First-principles data

Crystal	Symmetry	System	Functional	Remark	Spacing of the Nb-Nb neighbours stretched most by the load at 30% strain in tension [Å]	Spacing of the Nb-Nb neighbours stretched most by the load at 32.5% strain in tension [Å]	Spacing of the Nb-Nb neighbours stretched most by the load at 35% strain in tension [Å]	Spacing of the Nb-Nb neighbours stretched most by the load at 37.5% strain in tension [Å]	Spacing of the Nb-Nb neighbours stretched most by the load at 40% strain in tension [Å]	Spacing of the Nb-Nb neighbours stretched most by the load at 42.5% strain in tension [Å]
Nb	No. 229	in tension along [110], other stresses relaxed	DFT-r2SCAN	the structure may change to another form before the highest stress; past the first instability in r2SCAN	3.411	3.460	3.509	3.559	3.610	3.661